Calculated properties

Calculations on W(NtBu)2(NMe2)2 adsorbed on Si(110), with one H on each top Si atom (associative (non-dissociative) adsorption at 0.60 nm⁻²) with r²SCAN+rVV10 yield a surface distortion energy of 0.01 eV, an adsorbate preparation energy of 0.04 eV, an adsorbate-slab interaction energy, excluding deformation energies of -0.68 eV and a non-local van der Waals contribution to the adsorption energy of -0.54 eV. Calculations on MeOH adsorbed on β-Si3N4(0001) with 6.0 NH2 and 6.0 NH per nm² (coverage 0.67 per nm², intact) with r²SCAN+rVV10 yield a surface distortion energy of 0.19 eV, an adsorbate preparation energy of 0.02 eV, an adsorbate-slab interaction energy, excluding deformation energies of -0.74 eV, a non-local van der Waals contribution to the adsorption energy of -0.11 eV, a change in zero-point vibrational energy on adsorption of 0.04 eV and a highest-frequency harmonic mode of the adsorbate of 3253 cm⁻¹. With r²SCAN+rVV10, we obtain for NH adsorbed on α-quartz SiO2(0001) with 9.7 geminal silanols per nm² (coverage 0.70 per nm², intact) (remark: at best metastable, as a reacted form is lower in r2SCAN+rVV10) a surface distortion energy of 1.65 eV, an adsorbate preparation energy of 0.01 eV, an adsorbate-slab interaction energy, excluding deformation energies of -2.01 eV, a non-local van der Waals contribution to the adsorption energy of -0.12 eV, a change in zero-point vibrational energy on adsorption of 0.23 eV and a highest-frequency harmonic mode of the adsorbate of 3439 cm⁻¹. With r²SCAN+rVV10, we obtain for CH$_4$ adsorbed on the chlorine-terminated Si$_{0.5}$Ge$_{0.5}$(100) surface with a (2×1) dimer reconstruction and a single Cl on each dimer atom (associative (non-dissociative) adsorption at 0.82 nm⁻²) (remark: one random arrangement of the alloy) a surface distortion energy of 0.00 eV, an adsorbate preparation energy of 0.00 eV, an adsorbate-slab interaction energy, excluding deformation energies of -0.11 eV, a non-local van der Waals contribution to the adsorption energy of -0.07 eV, a change in zero-point vibrational energy on adsorption of 0.02 eV and a highest-frequency harmonic mode of the adsorbate of 3152 cm⁻¹. Calculations on HfCl$_4$/a-HfO$_2$, clean amorphous surface (associative (non-dissociative) adsorption at 0.84 nm⁻²) with r²SCAN+rVV10 (remark: partly dissociated, with a bond stretched by over 18%; one small patch, and a learned potential made the glass; at best metastable, as a reacted form is lower in r2SCAN+rVV10) yield a surface distortion energy of 2.04 eV, an adsorbate preparation energy of 2.92 eV, an adsorbate-slab interaction energy, excluding deformation energies of -8.67 eV, a non-local van der Waals contribution to the adsorption energy of -0.62 eV, a change in zero-point vibrational energy on adsorption of 0.02 eV and a highest-frequency harmonic mode of the adsorbate of 368 cm⁻¹. Calculations on acetone adsorbed on hydroxylated α-Al2O3(0001), with 15.3 bridging OH per nm² (associative (non-dissociative) adsorption at 0.73 nm⁻²) with r²SCAN+rVV10 yield a surface distortion energy of 0.08 eV, an adsorbate preparation energy of 0.01 eV, an adsorbate-slab interaction energy, excluding deformation energies of -0.73 eV and a non-local van der Waals contribution to the adsorption energy of -0.27 eV.